Relaxed structures from a DFT study of Cl on Se's site in MgZnSe2 (P-4m2)

They can include metastable forms and reference structures, such as a clean host or a free molecule. Learned potentials proposed many of the starting structures, and made any amorphous part.

A periodic cell (ClMg24Se47Zn24, charge -1), relaxed in r2SCAN+rVV10:
96
Lattice="0 8.1612 11.6317 8.1612 -12.2419 0 8.1612 12.2419 0" pbc="T T T"
Mg 4.069 -4.066 0.019
Mg 8.146 -4.057 0.004
Mg 12.227 -4.09 0.013
Mg 4.089 -0.001 0.041
Mg 8.141 0.022 0.01
Mg 12.213 -0.002 0
Mg 3.966 4.021 0.02
Mg 8.149 8.167 0.021
Mg 8.472 -8.312 0.272
Cl 15.606 1.755 1.31
Se 8.117 -6.068 1.536
Se 8.155 -2.014 1.537
Se 12.223 -2.033 1.536
Se 4.29 1.997 1.526
Se 8.174 2.061 1.522
Se 12.084 2.056 1.513
Se 4.032 6.114 1.533
Se 8.136 6.125 1.541
Se 12.206 6.125 1.531
Se 4.066 -2.049 1.556
Se 8.175 10.186 1.572
Zn 2.043 3.079 2.045
Zn 6.091 -6.085 2.887
Zn 6.113 -2.025 2.924
Zn 10.185 -1.994 2.932
Zn 6.07 6.104 2.9
Zn 10.172 6.146 2.929
Zn 6.109 10.189 2.909
Zn 10.142 -6.082 2.955
Zn 6.194 2.017 2.965
Zn 10.12 2.067 2.955
Zn 10.224 10.298 3.034
Zn 13.932 1.972 3.059
Se 2.014 0.163 4.167
Se 6.098 -4.075 4.312
Se 10.188 -4.016 4.315
Se 6.121 -0.021 4.345
Se 10.186 0.029 4.336
Se 14.257 -0.042 4.35
Se 6.114 4.089 4.317
Se 10.181 4.111 4.321
Se 14.296 4.07 4.251
Se 6.109 8.152 4.296
Se 10.193 8.177 4.319
Se 2.076 4.17 4.373
Mg 3.972 0.034 5.746
Mg 8.143 -4.08 5.824
Mg 0.022 4.075 5.814
Mg 8.134 4.112 5.838
Mg 12.255 4.113 5.794
Mg 4.072 8.151 5.822
Mg 8.147 8.185 5.833
Mg 8.253 12.26 5.765
Mg 8.145 -0.002 5.865
Mg 12.217 -0.009 5.877
Mg 4.088 4.078 5.876
Mg 12.229 8.208 5.851
Se 8.133 2.067 7.343
Se 12.272 2.083 7.321
Se 12.212 6.136 7.333
Se 8.146 10.237 7.343
Se 8.164 14.278 7.347
Se 8.15 -6.12 7.352
Se 8.14 -2.054 7.358
Se 4.116 2.013 7.386
Se 4.067 6.141 7.386
Se 8.144 6.146 7.362
Se 4.088 10.177 7.362
Se 12.245 10.263 7.353
Zn 10.192 -2.021 8.711
Zn 10.204 2.089 8.663
Zn 10.184 6.139 8.741
Zn 14.255 6.105 8.701
Zn 10.195 10.23 8.708
Zn 6.132 14.27 8.741
Zn 10.212 14.3 8.717
Zn 6.114 -1.973 8.77
Zn 6.146 1.974 8.81
Zn 6.108 6.13 8.752
Zn 2.021 6.16 8.758
Zn 6.123 10.232 8.756
Se 10.2 0.053 9.981
Se 2.027 4.1 10.121
Se 6.107 4.079 10.12
Se 10.192 4.097 10.108
Se 14.271 4.083 10.114
Se 14.219 8.146 10.057
Se 6.112 8.169 10.112
Se 10.177 8.187 10.103
Se 6.076 12.26 10.139
Se 10.208 12.259 10.117
Se 2.008 8.208 10.166
Se 6.286 -0.02 10.252
Mg 16.23 8.049 11.596
Mg 8.143 12.258 11.628
Mg 12.286 12.26 11.611

A periodic cell (ClMg24Se47Zn24, atomic moments summing to 0.4 μB), relaxed in r2SCAN+rVV10:
96
Lattice="0 8.1612 11.6317 8.1612 -12.2419 0 8.1612 12.2419 0" pbc="T T T"
Mg 8.155 -8.201 0.002
Cl 7.976 -10.213 1.399
Se 8.156 -6.155 1.496
Se 4.085 -2.061 1.511
Se 8.173 -2.057 1.494
Se 12.24 -2.031 1.499
Se 4.144 2.041 1.45
Se 8.178 2.035 1.505
Se 12.208 2.036 1.47
Se 4.089 6.147 1.506
Se 8.166 6.141 1.496
Se 12.238 6.11 1.503
Se 8.146 10.241 1.497
Zn 6.114 -6.117 2.874
Zn 10.208 -6.055 2.879
Zn 6.138 -2.059 2.883
Zn 10.2 -2.017 2.884
Zn 6.138 2.038 2.909
Zn 10.186 2.037 2.9
Zn 6.136 6.138 2.889
Zn 10.196 6.094 2.889
Zn 10.201 10.143 2.877
Zn 6.11 10.2 2.879
Zn 14.064 2.031 2.999
Zn 3.064 2.04 3.647
Se 6.123 -4.1 4.27
Se 10.207 -4.04 4.276
Se 6.147 -0.03 4.265
Se 10.214 0.008 4.281
Se 14.291 0.001 4.278
Se 6.143 4.107 4.268
Se 10.212 4.066 4.281
Se 14.291 4.073 4.267
Se 1.988 4.184 4.266
Se 10.199 8.122 4.272
Se 6.12 8.181 4.273
Se 10.141 12.144 4.264
Mg 4.058 0.097 5.747
Mg 8.164 -4.081 5.795
Mg 8.166 -0.007 5.807
Mg 12.243 -0.004 5.815
Mg 4.057 3.99 5.761
Mg 0.005 4.085 5.819
Mg 8.163 4.079 5.808
Mg 12.243 4.084 5.812
Mg 4.081 8.14 5.809
Mg 8.162 8.167 5.8
Mg 12.24 8.184 5.798
Mg 8.167 12.245 5.828
Se 8.162 -6.111 7.333
Se 8.16 -2.047 7.332
Se 8.163 2.033 7.336
Se 12.241 2.04 7.332
Se 4.079 6.078 7.308
Se 8.158 6.122 7.326
Se 12.245 6.132 7.323
Se 4.084 10.193 7.331
Se 8.155 10.198 7.336
Se 12.243 10.251 7.289
Se 8.172 14.291 7.338
Se 4.088 2.037 7.416
Zn 6.097 -2.035 8.684
Zn 10.204 -2.043 8.707
Zn 6.136 2.039 8.75
Zn 10.196 2.03 8.719
Zn 2.05 6.129 8.702
Zn 6.107 6.119 8.697
Zn 10.198 6.122 8.702
Zn 14.285 6.127 8.705
Zn 6.122 10.2 8.724
Zn 10.218 10.211 8.689
Zn 6.126 14.29 8.704
Zn 10.202 14.287 8.753
Se 6.135 -0.026 10.11
Se 10.192 -0.019 10.119
Se 2.033 4.104 10.105
Se 6.129 4.089 10.102
Se 10.207 4.076 10.083
Se 14.284 4.09 10.082
Se 2.028 8.175 10.116
Se 6.12 8.152 10.087
Se 10.196 8.166 10.073
Se 14.28 8.174 10.087
Se 10.185 12.23 10.101
Se 6.122 12.254 10.085
Mg 8.141 -4.053 11.613
Mg 4.083 4.073 11.611
Mg 8.17 4.059 11.609
Mg 12.246 4.09 11.604
Mg 4.088 8.138 11.621
Mg 12.23 8.146 11.587
Mg 8.16 8.157 11.61
Mg 8.148 12.242 11.627
Mg 4.092 12.267 11.621
Mg 12.233 12.255 11.594
Mg 8.152 16.352 11.613

A periodic cell (ClMg12Se23Zn12, charge +1), relaxed in r2SCAN+rVV10 with forces of up to 0.10 eV/Å left:
48
Lattice="-4.0806 -8.1612 -5.8158 4.0806 -8.1612 5.8158 -8.1612 4.0806 5.8158" pbc="T T T"
Zn -6.501 -6.123 -2.692
Se -2.042 -8.169 -1.551
Se -6.09 -4.063 -1.553
Se -2.017 -12.252 -1.519
Se -6.103 -8.186 -1.547
Se -2.04 -4.067 -1.542
Mg -4.08 -12.204 -0.036
Mg -4.069 -8.131 0.002
Mg -8.137 -4.095 -0.008
Mg -4.065 -4.119 0.01
Cl 0.125 -14.282 1.426
Se -4.085 -10.187 1.497
Se 0.013 -10.236 1.523
Se -8.135 -6.131 1.505
Se -4.075 -6.128 1.543
Se 0.015 -6.118 1.501
Se -4.071 -2.054 1.493
Se -8.095 -2.026 1.471
Se 0.028 -2 1.514
Zn -6.114 -10.196 2.892
Zn -2.052 -10.171 2.86
Zn -10.162 -6.145 2.884
Zn -6.119 -6.124 2.917
Zn -2.013 -6.116 2.891
Zn -2.035 -2.068 2.853
Zn -6.081 -2.044 2.912
Zn -9.923 -2.035 3.03
Se -6.09 -12.23 4.283
Se -6.114 -8.174 4.293
Se -2.022 -8.159 4.266
Se 2.074 -8.14 4.302
Se -6.126 -4.08 4.284
Se -2.035 -4.074 4.267
Se -6.108 0.003 4.277
Mg -8.115 -12.216 5.798
Mg -8.139 -8.179 5.807
Mg 0.012 -8.19 5.785
Mg -4.06 -8.125 5.783
Mg -8.154 -4.098 5.815
Mg -4.076 -4.069 5.792
Mg -8.141 0.019 5.81
Mg -4.077 -0.022 5.814
Se -4.085 -6.105 7.321
Se -0.058 -6.114 7.277
Se -4.069 -2.048 7.334
Zn -6.1 -6.087 8.711
Zn -2.078 -6.118 8.721
Zn -6.112 -2.035 8.702

A periodic cell (ClMg24Se47Zn24, charge +1), relaxed in r2SCAN+rVV10:
96
Lattice="0 8.1612 11.6317 8.1612 -12.2419 0 8.1612 12.2419 0" pbc="T T T"
Mg 8.163 -4.109 0.003
Mg 8.167 -0.018 0.003
Mg 8.163 4.094 0.004
Mg 8.164 8.181 0.01
Cl 8.245 -10.201 1.435
Se 8.162 -6.176 1.527
Se 8.164 -2.064 1.525
Se 4.091 -2.046 1.524
Se 12.232 -2.046 1.521
Se 4.127 2.039 1.486
Se 8.158 2.038 1.516
Se 12.19 2.039 1.488
Se 4.093 6.123 1.526
Se 8.164 6.135 1.53
Se 12.229 6.123 1.527
Se 8.16 10.249 1.529
Zn 6.105 -6.096 2.88
Zn 10.217 -6.1 2.885
Zn 6.13 -2.049 2.908
Zn 10.196 -2.047 2.908
Zn 6.152 2.038 2.928
Zn 10.154 2.039 2.929
Zn 6.13 6.12 2.912
Zn 10.195 6.119 2.917
Zn 6.103 10.169 2.881
Zn 10.218 10.173 2.887
Zn 2.319 2.038 3.058
Zn 13.894 2.041 3.15
Se 6.126 -4.09 4.289
Se 10.204 -4.088 4.288
Se 2.026 -0.012 4.28
Se 6.119 -0.008 4.289
Se 10.204 -0.005 4.29
Se 14.287 -0.022 4.291
Se 2.03 4.089 4.283
Se 6.119 4.079 4.293
Se 10.208 4.078 4.298
Se 14.287 4.101 4.298
Se 6.126 8.162 4.289
Se 10.205 8.162 4.293
Mg 8.165 -4.082 5.815
Mg 4.088 -0.007 5.826
Mg 8.159 -0.002 5.816
Mg 12.225 -0.016 5.838
Mg 4.091 4.08 5.836
Mg 8.16 4.072 5.823
Mg 4.083 8.151 5.814
Mg 8.164 8.154 5.819
Mg 12.246 8.155 5.818
Mg 8.162 12.261 5.845
Mg 8.165 16.314 5.848
Mg 12.228 4.097 5.851
Se 8.165 -6.118 7.348
Se 8.161 -2.043 7.34
Se 8.162 2.03 7.348
Se 12.243 2.037 7.346
Se 8.167 6.113 7.341
Se 4.086 10.187 7.344
Se 8.164 10.203 7.333
Se 12.243 10.196 7.34
Se 4.088 2.031 7.354
Se 4.079 6.12 7.353
Se 12.257 6.132 7.367
Se 8.162 14.287 7.362
Zn 6.121 -2.043 8.711
Zn 10.204 -2.045 8.709
Zn 6.133 2.032 8.739
Zn 10.197 2.039 8.728
Zn 2.04 6.116 8.733
Zn 6.13 6.109 8.724
Zn 10.2 6.114 8.728
Zn 14.299 6.123 8.747
Zn 6.128 10.197 8.722
Zn 10.202 10.197 8.719
Zn 6.116 14.286 8.737
Zn 10.209 14.283 8.736
Se 6.131 -0.025 10.127
Se 10.208 -0.016 10.11
Se 2.038 4.082 10.113
Se 6.126 4.071 10.112
Se 10.201 4.072 10.109
Se 14.289 4.084 10.117
Se 2.044 8.171 10.114
Se 6.138 8.155 10.098
Se 10.199 8.16 10.102
Se 14.302 8.182 10.13
Se 6.132 12.239 10.1
Se 10.197 12.236 10.102
Mg 8.177 -0.023 11.617
Mg 4.082 4.08 11.626
Mg 12.242 4.077 11.626
Mg 4.102 8.133 11.613
Mg 12.235 8.131 11.613
Mg 0.02 8.181 11.625
Mg 4.097 12.269 11.615
Mg 12.23 12.272 11.616

A periodic cell (ClMg12Se23Zn12, charge -1), relaxed in r2SCAN+rVV10 with forces of up to 0.15 eV/Å left:
48
Lattice="-4.0806 -8.1612 -5.8158 4.0806 -8.1612 5.8158 -8.1612 4.0806 5.8158" pbc="T T T"
Zn -6.07 -6.638 -3.659
Zn -2.035 -10.207 -2.899
Se -6.165 -4.258 -1.689
Se -2.087 -12.265 -1.487
Se -6.19 -8.192 -1.492
Se -2.058 -8.135 -1.516
Se -2.056 -4.062 -1.482
Mg -8.178 -4.11 -0.129
Mg -4.221 -4.065 -0.08
Mg -4.165 -8.156 -0.009
Mg -0.013 -8.164 0.022
Mg -0.028 -4.004 0.071
Mg -0.345 -15.973 0.374
Se -4.164 -10.196 1.538
Se -0.116 -10.215 1.532
Se -8.188 -6.092 1.516
Se -4.097 -6.088 1.482
Se -0.051 -6.106 1.526
Se -7.901 -2.097 1.504
Se -3.997 -2.04 1.496
Se 0.016 -1.956 1.567
Zn 1.921 -10.196 2.904
Zn -2.093 -6.163 2.913
Zn 1.975 -6.165 2.93
Zn -6.124 -6.072 2.854
Zn -5.947 -2.012 2.948
Zn -2.148 -10.295 2.975
Zn -6.195 -10.248 2.95
Zn -2.004 -2.041 2.973
Zn -9.744 -1.997 3.087
Se -6.139 -8.101 4.207
Se -2.105 -8.201 4.285
Se 1.952 -8.184 4.293
Se -6.124 -4.074 4.311
Se -2.08 -4.12 4.285
Se -6.17 0.011 4.345
Se -6.361 -12.191 4.451
Mg -4.148 -8.201 5.823
Mg -8.158 -8.101 5.772
Mg -4.094 -4.112 5.849
Mg -4.103 -0.008 5.844
Mg -0.071 -8.089 5.861
Mg -0.075 -4.107 5.866
Cl -7.13 -9.884 6.998
Se -4.233 -6.162 7.352
Se -0.349 -6.087 7.388
Se -4.151 -2.06 7.363
Zn -2.268 -6.039 8.846

A periodic cell (ClMg12Se23Zn12, charge +1), relaxed in HSE06:
48
Lattice="-4.0806 -8.1612 -5.8158 4.0806 -8.1612 5.8158 -8.1612 4.0806 5.8158" pbc="T T T"
Zn -6.438 -6.127 -2.741
Se -2.034 -12.251 -1.517
Se -6.11 -8.18 -1.542
Se -2.052 -8.18 -1.521
Se -6.1 -4.073 -1.543
Se -2.046 -4.059 -1.517
Mg -0.004 -12.272 -0.003
Mg 0.004 -8.189 0.018
Mg -4.092 -8.134 0.015
Mg -8.148 -4.105 -0.009
Mg -4.084 -4.122 0.021
Cl -0.007 -14.286 1.417
Se -4.09 -10.192 1.501
Se 0.004 -10.25 1.525
Se -8.143 -6.134 1.507
Se -4.09 -6.131 1.549
Se 0 -6.119 1.501
Se -4.074 -2.053 1.493
Se -8.102 -2.034 1.471
Se 0.018 -1.991 1.519
Zn -6.123 -10.198 2.893
Zn -2.057 -10.177 2.872
Zn -10.17 -6.144 2.886
Zn -6.131 -6.133 2.933
Zn -2.026 -6.12 2.9
Zn -2.042 -2.07 2.866
Zn -6.081 -2.045 2.916
Zn -9.851 -2.038 3.114
Se -6.111 -12.226 4.301
Se -6.132 -8.183 4.313
Se -2.036 -8.165 4.277
Se 2.053 -8.143 4.301
Se -6.136 -4.081 4.295
Se -2.046 -4.078 4.277
Se -6.119 0.003 4.286
Mg -8.149 -12.213 5.802
Mg -0.002 -8.187 5.789
Mg -4.072 -8.128 5.791
Mg -4.086 -4.069 5.796
Mg -0.013 -4.048 5.785
Mg -8.143 0.028 5.828
Mg -4.083 -0.017 5.811
Se -4.084 -6.107 7.321
Se -0.059 -6.116 7.28
Se -4.079 -2.044 7.328
Zn -6.102 -6.092 8.707
Zn -2.075 -6.113 8.731
Zn -6.123 -2.036 8.701

A periodic cell (ClMg12Se23Zn12, net moment 1 μB), relaxed in HSE06:
48
Lattice="-4.0806 -8.1612 -5.8158 4.0806 -8.1612 5.8158 -8.1612 4.0806 5.8158" pbc="T T T"
Mg -4.066 -8.182 -5.796
Zn -6.273 -6.142 -2.825
Se -1.994 -12.263 -1.492
Se -2.066 -8.263 -1.549
Se -6.051 -8.186 -1.542
Se -6.062 -4.095 -1.546
Se -2.074 -3.999 -1.542
Mg -4.048 -12.216 -0.003
Mg 0.016 -12.239 0.03
Mg -8.097 -8.178 -0.002
Mg -4.029 -8.17 0.02
Mg -8.097 -4.13 0.006
Mg -4.039 -4.104 0.027
Cl -0.191 -14.292 1.385
Se -8.026 -2.065 1.449
Se -4.067 -10.205 1.546
Se 0.024 -10.174 1.487
Se -8.087 -6.157 1.533
Se -4.032 -6.144 1.546
Se -4.013 -2.056 1.532
Se 0.068 -2.086 1.47
Se 0.05 -6.123 1.587
Zn -6.095 -10.212 2.939
Zn -1.999 -10.19 2.888
Zn -10.153 -6.183 2.88
Zn -6.064 -6.151 2.95
Zn -1.987 -6.124 2.937
Zn -6.05 -2.057 2.929
Zn -1.953 -2.074 2.867
Zn -9.129 -2.05 3.644
Se -2.015 -8.175 4.305
Se 2.074 -8.143 4.327
Se -6.062 -4.112 4.31
Se -2.004 -4.071 4.307
Se -6.051 0.005 4.302
Se -6.095 -12.234 4.35
Se -6.1 -8.194 4.353
Mg -8.158 -0.098 5.749
Mg 0.021 -8.195 5.821
Mg -4.037 -8.146 5.843
Mg -4.038 -4.083 5.832
Mg -8.163 -4.001 5.761
Se -0.018 -6.118 7.31
Se -4.052 -6.11 7.362
Se -4.036 -2.042 7.352
Zn -6.116 -6.071 8.714
Zn -2.03 -6.115 8.764
Zn -6.073 -2.041 8.752

A periodic cell (ClMg12Se23Zn12, charge -1), relaxed in HSE06:
48
Lattice="-4.0806 -8.1612 -5.8158 4.0806 -8.1612 5.8158 -8.1612 4.0806 5.8158" pbc="T T T"
Zn -6.489 -6.23 -2.771
Zn -1.925 -10.179 -2.728
Se -2.029 -8.028 -1.66
Se -6.127 -4.134 -1.583
Se -6.122 -8.235 -1.473
Se -1.991 -3.987 -1.455
Se -1.844 -12.276 -1.401
Mg -3.954 -8.181 -0.078
Mg -3.987 -12.281 -0.033
Mg -8.148 -4.089 0
Mg -4.059 -4.094 -0.05
Mg 0.02 -4.092 0.04
Mg -0.093 -0.146 -0.011
Cl -0.736 -14.57 1.306
Se -4.101 -10.232 1.463
Se -0.079 -10.176 1.469
Se 0.037 -6.153 1.522
Se -8.155 -6.14 1.496
Se -4.031 -6.135 1.456
Se -7.888 -2.104 1.495
Se -3.972 -2.064 1.513
Se 0.118 -2.079 1.602
Zn -10.178 -1.073 2.052
Zn -6.083 -6.111 2.808
Zn -6.135 -10.221 2.856
Zn -2.08 -10.2 2.863
Zn 1.919 -10.193 2.897
Zn -2.015 -6.163 2.88
Zn -5.97 -2.085 2.94
Zn -1.957 -2.093 2.899
Zn 2.053 -6.08 2.951
Se -6.112 -8.155 4.133
Se -6.173 -12.222 4.342
Se -2.095 -8.186 4.288
Se 1.977 -8.163 4.27
Se -6.077 -4.136 4.298
Se -1.985 -4.133 4.296
Se -6.1 -0.024 4.324
Mg -8.227 -4.076 5.713
Mg -4.191 -8.261 5.803
Mg -0.054 -8.193 5.809
Mg -4.047 -4.167 5.809
Mg -4.083 -0.05 5.864
Mg -7.833 -8.35 6.063
Se -4.168 -6.186 7.337
Se -0.206 -6.142 7.335
Se -4.103 -2.121 7.32
Zn -2.196 -6.135 8.776

A periodic cell (ClMg12Se23Zn12, charge -3), relaxed in HSE06:
48
Lattice="-4.0806 -8.1612 -5.8158 4.0806 -8.1612 5.8158 -8.1612 4.0806 5.8158" pbc="T T T"
Mg -4.319 -7.805 -5.319
Zn -6.032 -6.734 -3.581
Zn -2.137 -10.322 -2.931
Se -6.135 -4.285 -1.746
Se -2.215 -8.327 -1.607
Se -2.197 -3.871 -1.58
Se -2.009 -12.28 -1.401
Se -6.209 -8.297 -1.433
Mg -8.137 -4.156 -0.182
Mg -0.125 -4.283 -0.136
Mg -4.208 -4.01 -0.114
Mg -4.138 -8.237 -0.022
Se -0.129 -9.978 1.389
Se -4.032 -6.098 1.41
Se -7.916 -2.151 1.36
Se 0.008 -2.131 1.397
Se -8.185 -6.112 1.503
Se -4.024 -2.041 1.529
Se -4.159 -10.229 1.578
Se 0.026 -6.077 1.701
Zn -6.071 -6.076 2.786
Zn -2.063 -10.293 2.927
Zn 1.823 -10.059 2.877
Zn -2.068 -6.165 2.944
Zn -1.947 -2.067 2.881
Zn -6.054 -2.021 2.94
Zn -6.189 -10.265 2.985
Zn 2.033 -6.162 3.066
Zn -8.974 -1.992 3.726
Se -6.091 -8.088 4.173
Se -2.082 -8.213 4.306
Se -6.07 -4.121 4.278
Se -2.059 -4.107 4.307
Se -6.12 0.05 4.316
Se 2.036 -8.162 4.396
Se -6.347 -12.207 4.472
Mg -8.275 -3.746 5.621
Mg -4.142 -8.218 5.834
Mg -8.052 -7.987 5.803
Mg -4.084 -4.121 5.843
Mg -0.032 -8.111 5.879
Mg -0.041 -4.099 5.862
Mg -4.126 -0.031 5.869
Cl -7.182 -9.798 6.972
Se -4.246 -6.152 7.345
Se -0.32 -6.081 7.366
Se -4.147 -2.084 7.389
Zn -2.263 -6.023 8.821

A periodic cell (ClMg12Se23Zn12, charge -2, net moment 1 μB), relaxed in HSE06 with forces of up to 0.12 eV/Å left:
48
Lattice="-4.0806 -8.1612 -5.8158 4.0806 -8.1612 5.8158 -8.1612 4.0806 5.8158" pbc="T T T"
Se -6.148 -4.223 -1.742
Se -6.121 -8.073 -1.649
Se -2.031 -12.263 -1.47
Se -2.068 -8.264 -1.512
Se -2.097 -3.976 -1.483
Mg -8.144 -4.131 -0.157
Mg -4.153 -8.175 -0.069
Mg -8.084 -8.148 -0.053
Mg -4.213 -4.055 -0.088
Mg -0.036 -4.086 -0.03
Mg -0.127 -12.54 0.287
Mg -0.192 -15.923 0.377
Se -7.731 -2.117 1.359
Se -4.178 -10.193 1.512
Se -0.076 -10.239 1.468
Se -8.15 -6.114 1.489
Se -4.125 -6.113 1.463
Se -0.003 -6.111 1.543
Se -3.949 -2.028 1.472
Se 0.059 -1.969 1.466
Zn -1.918 -14.339 2.066
Zn -2.102 -10.248 2.891
Zn 1.894 -10.141 2.943
Zn -10.192 -6.176 2.903
Zn -6.133 -6.158 2.917
Zn -2.083 -6.115 2.863
Zn -5.902 -2.024 2.942
Zn -1.937 -1.988 2.897
Zn -6.184 -10.215 2.969
Zn 2.021 -6.125 2.96
Zn -9.18 -2.03 3.427
Se -2.122 -8.161 4.232
Se -2.07 -4.064 4.248
Se -6.258 -8.159 4.344
Se -6.078 -4.1 4.3
Se -6.104 0.021 4.322
Se -6.315 -12.209 4.413
Se 2.02 -8.13 4.352
Mg -4.152 -8.2 5.805
Mg -0.09 -8.118 5.797
Mg -4.064 -4.111 5.844
Mg -0.053 -4.085 5.801
Mg -8.179 -4.048 5.768
Cl -6.884 -10.097 7.2
Se -4.233 -6.153 7.349
Se -0.338 -6.095 7.292
Se -4.115 -2.032 7.321
Zn -2.238 -6.055 8.801

A periodic cell (ClMg12Se23Zn12, charge +1), relaxed in DD-RSH-CAM:
48
Lattice="-4.0806 -8.1612 -5.8158 4.0806 -8.1612 5.8158 -8.1612 4.0806 5.8158" pbc="T T T"
Zn -6.438 -6.127 -2.741
Se -2.034 -12.251 -1.505
Se -6.11 -8.18 -1.529
Se -2.052 -8.18 -1.509
Se -6.1 -4.073 -1.53
Se -2.045 -4.059 -1.505
Mg -0.004 -12.272 -0.003
Mg 0.004 -8.189 0.018
Mg -4.091 -8.134 0.015
Mg -8.149 -4.105 -0.009
Mg -4.083 -4.122 0.021
Cl -0.007 -14.286 1.404
Se -4.09 -10.192 1.489
Se 0.004 -10.25 1.512
Se -8.143 -6.134 1.495
Se -4.09 -6.131 1.536
Se 0 -6.119 1.488
Se -4.074 -2.053 1.481
Se -8.102 -2.034 1.458
Se 0.018 -1.991 1.506
Zn -6.123 -10.197 2.893
Zn -2.057 -10.177 2.872
Zn -10.17 -6.144 2.886
Zn -6.132 -6.132 2.933
Zn -2.026 -6.12 2.9
Zn -2.042 -2.07 2.866
Zn -6.081 -2.044 2.917
Zn -9.852 -2.038 3.114
Se -6.112 -12.226 4.313
Se -6.133 -8.182 4.325
Se -2.036 -8.165 4.29
Se 2.054 -8.143 4.313
Se -6.136 -4.081 4.307
Se -2.046 -4.078 4.289
Se -6.119 0.004 4.299
Mg -8.149 -12.213 5.802
Mg -0.002 -8.187 5.789
Mg -4.073 -8.129 5.791
Mg -4.087 -4.069 5.797
Mg -0.012 -4.049 5.785
Mg -8.143 0.028 5.828
Mg -4.083 -0.017 5.812
Se -4.084 -6.107 7.309
Se -0.059 -6.117 7.268
Se -4.079 -2.044 7.316
Zn -6.102 -6.092 8.706
Zn -2.076 -6.113 8.732
Zn -6.123 -2.036 8.701

A periodic cell (ClMg12Se23Zn12, net moment 1 μB), relaxed in DD-RSH-CAM:
48
Lattice="-4.0806 -8.1612 -5.8158 4.0806 -8.1612 5.8158 -8.1612 4.0806 5.8158" pbc="T T T"
Mg -4.064 -8.177 -5.792
Zn -6.257 -6.142 -2.834
Se -1.993 -12.263 -1.476
Se -2.07 -8.263 -1.533
Se -6.052 -8.185 -1.53
Se -6.064 -4.097 -1.534
Se -2.079 -3.999 -1.526
Mg -4.048 -12.217 -0.002
Mg 0.017 -12.243 0.035
Mg -8.095 -8.178 -0.002
Mg -4.033 -8.17 0.02
Mg -8.098 -4.13 0.005
Mg -4.045 -4.104 0.028
Cl -0.18 -14.292 1.375
Se -8.034 -2.065 1.429
Se -4.065 -10.205 1.531
Se 0.023 -10.175 1.473
Se -8.085 -6.157 1.519
Se -4.032 -6.144 1.53
Se -4.015 -2.056 1.519
Se 0.067 -2.084 1.456
Se 0.046 -6.123 1.575
Zn -6.094 -10.211 2.938
Zn -2 -10.19 2.891
Zn -10.153 -6.183 2.879
Zn -1.991 -6.123 2.94
Zn -6.056 -2.057 2.929
Zn -1.954 -2.073 2.869
Zn -6.063 -6.154 2.95
Zn -9.141 -2.049 3.632
Se -2.014 -8.175 4.321
Se 2.075 -8.142 4.343
Se -6.059 -4.116 4.323
Se -2.003 -4.07 4.322
Se -6.047 0.009 4.315
Se -6.097 -12.231 4.366
Se -6.103 -8.197 4.37
Mg -8.155 -0.097 5.748
Mg 0.021 -8.194 5.823
Mg -4.038 -8.146 5.842
Mg -4.037 -4.084 5.833
Mg -8.16 -4.002 5.76
Se -4.051 -6.111 7.348
Se -0.01 -6.118 7.298
Se -4.036 -2.043 7.337
Zn -6.117 -6.071 8.713
Zn -2.027 -6.112 8.763
Zn -6.073 -2.041 8.75

A periodic cell (ClMg12Se23Zn12, charge -1), relaxed in DD-RSH-CAM:
48
Lattice="-4.0806 -8.1612 -5.8158 4.0806 -8.1612 5.8158 -8.1612 4.0806 5.8158" pbc="T T T"
Zn -6.476 -6.231 -2.777
Zn -1.925 -10.175 -2.731
Se -2.031 -8.016 -1.653
Se -6.126 -4.133 -1.57
Se -6.121 -8.236 -1.46
Se -1.846 -12.275 -1.386
Se -1.988 -3.989 -1.433
Mg -3.954 -8.177 -0.08
Mg -3.988 -12.282 -0.031
Mg -8.148 -4.091 -0.001
Mg -4.06 -4.095 -0.05
Mg 0.024 -4.093 0.042
Mg -0.095 -0.142 -0.007
Cl -0.731 -14.571 1.295
Se -4.1 -10.23 1.446
Se -0.085 -10.168 1.449
Se -4.031 -6.134 1.441
Se 0.037 -6.152 1.51
Se -8.157 -6.142 1.479
Se -7.889 -2.108 1.48
Se -3.975 -2.064 1.498
Se 0.118 -2.079 1.589
Zn -10.182 -1.101 2.08
Zn -6.084 -6.107 2.805
Zn -6.133 -10.224 2.853
Zn -2.081 -10.198 2.864
Zn 1.915 -10.201 2.891
Zn -2.016 -6.164 2.881
Zn -5.972 -2.083 2.944
Zn -1.959 -2.093 2.9
Zn 2.053 -6.081 2.952
Se -6.113 -8.154 4.137
Se -2.096 -8.186 4.305
Se 1.978 -8.168 4.281
Se -6.079 -4.135 4.312
Se -1.985 -4.133 4.31
Se -6.097 -0.02 4.337
Se -6.176 -12.219 4.36
Mg -8.229 -4.068 5.71
Mg -4.197 -8.262 5.803
Mg -0.053 -8.191 5.809
Mg -4.047 -4.169 5.808
Mg -4.081 -0.053 5.864
Mg -7.833 -8.347 6.064
Se -4.167 -6.188 7.322
Se -0.199 -6.142 7.322
Se -4.104 -2.122 7.306
Zn -2.193 -6.131 8.775
